With rev-vdW-DF2//r²SCAN+rVV10, we obtain for the reaction O-H* + AlEt3 → O-AlEt2* + C2H6 (AlEt3 = triethylaluminium) on amorphous SiO2 with 4.1 OH/nm² (simulation cell cross-section 1.45 nm²) (remark: not checked against measurements; one patch of a glass that a learned potential made; the slab has a lower form) a reaction energy with the products still adsorbed, referenced to the separated reactants of -2.79 eV, a ΔEr for non-interacting reactants going to non-interacting products of -2.56 eV and a product desorption energy of 0.23 eV.
Calculations on adsorbed SiO on Si-terminated NiSi2(111) with detailed balance with unit sticking on r²SCAN+rVV10//rev-vdW-DF2 (remark: the same calculation in rev-vdW-DF2 missed its lab check on binding energies) yield a log10 of the rate constant for desorption in s⁻¹ at 200 °C of -14.4, a log10 of the rate constant for desorption in s⁻¹ at 300 °C of -9.0 and a log10 of the rate constant for desorption in s⁻¹ at 400 °C of -5.2.